Calculated properties

- SO2 in P212121: LDA lowest optical phonon at the zone centre (negative if imaginary) 64.44 cm⁻¹
- Zn2STe in R3m, +5.4% shear strain between [0001] and [1-100]: HSE06 lowest optical phonon at the zone centre (negative if imaginary) 36.08 cm⁻¹
- Li2AlIrO4 in P2/m, -1% biaxial strain in the (100) plane: r²SCAN lowest optical phonon at the zone centre (negative if imaginary) 142.5 cm⁻¹, mean electronic relative permittivity 4.127, long-wavelength refractive index (mean over directions) 2.031
- Nb3Co in Fm-3m: PBEsol lowest optical phonon at the zone centre (negative if imaginary) 180.7 cm⁻¹
- Bi$_{4}$P$_{2}$S$_{3}$ in P-3m1: rVV10 lowest optical phonon at the zone centre (negative if imaginary) 13.62 cm⁻¹
- Ag$_{3}$AuSeTe in R3, -0.8% biaxial strain in the (0001) plane: r²SCAN lowest optical phonon at the zone centre (negative if imaginary) 44.73 cm⁻¹
- Mn$_{2}$N in P6$_{3}$/mmc, at 2 GPa: PBEsol lowest optical phonon at the zone centre (negative if imaginary) 169.1 cm⁻¹
- CdF$_{4}$Rb$_{2}$ in I4/mmm: AM05 lowest optical phonon at the zone centre (negative if imaginary) 23.43 cm⁻¹
- S$_{5}$TeZr$_{3}$ in P3m1, at 1.5 GPa: r2SCAN+D3(BJ) lowest optical phonon at the zone centre (negative if imaginary) 27.62 cm⁻¹
- CuLaSi in P6$_{3}$/mmc: PBEsol lowest optical phonon at the zone centre (negative if imaginary) 81.87 cm⁻¹
- MnSnZn in P4/nmm: HSE06 (remark: not the ground state) lowest optical phonon at the zone centre (negative if imaginary) 66.40 cm⁻¹
- O$_{3}$SrTi in R-3: r²SCAN lowest optical phonon at the zone centre (negative if imaginary) 135.0 cm⁻¹, mean electronic relative permittivity 4.293, long-wavelength refractive index (mean over directions) 2.072, birefringence (extraordinary less ordinary index) -0.200 [experiment: O3SrTi (Pm-3m): electronic permittivity = 6.1 (from refractive index squared), refractive index = 2.409 (single crystal, at 589 nm); O3SrTi (phase not stated): size of the birefringence = 0.001 (single crystal, 99% 18O-substituted, ferroelectric, approximate low-temperature maximum, zero field, rotating analyzer)]